Task: estimate the r2SCAN result for Co substituting for Cu (Co_{Cu}) in tetragonal copper zinc gallium telluride (Cu2ZnGaTe4) (space group I-42m) (1/8 substitution).
Answer: density of states within about 0.4 eV of the Fermi level 0.379 states/eV per atom, spin polarisation near the Fermi level 4.74 %, net spin moment of the cell 2.616 μB and largest spin moment on one atom 2.280 μB

Q: What does r²SCAN+SOC give for S substituting for C (S_{C}) in V2GaC MAX phase (1/8 substitution)?
A: The density of states within about 0.4 eV of the Fermi level is 0.601 states/eV per atom.

Q: What does r2SCAN give for a neutral Cr monovacancy (V_{Cr}) in cubic Nb-Cr compound NbCr (space group Pm-3m) (32-atom host supercell)?
A: The density of states within about 0.4 eV of the Fermi level is 1.048 states/eV per atom.

Task: estimate the HSE06 result for orthorhombic Sc-Zr-Fe compound ScZr2Fe (space group Pnma).
Answer: density of states within about 0.4 eV of the Fermi level 0.780 states/eV per atom

Task: estimate the r²SCAN+SOC result for neutral antisite Sn on the Ti sublattice (Sn_{Ti}) (next to 2 Sn and 10 Ti) in tetragonal Ti-Sn compound Ti8Sn (space group I4/mmm) (27-atom host supercell).
Answer: density of states within about 0.4 eV of the Fermi level 1.142 states/eV per atom

Task: estimate the LDA (VWN) result for FeSi-type PtAl.
Answer: density of states within about 0.4 eV of the Fermi level 0.237 states/eV per atom

Q: What does SCAN+rVV10 give for trigonal In2CAt2 (space group P-3m1)?
A: The density of states within about 0.4 eV of the Fermi level is 0.330 states/eV per atom.

Q: What does HSE06 give for a neutral P vacancy in Cr6AlP (space group Pm-3) (32-atom cell)?
A: The density of states within about 0.4 eV of the Fermi level is 0.506 states/eV per atom.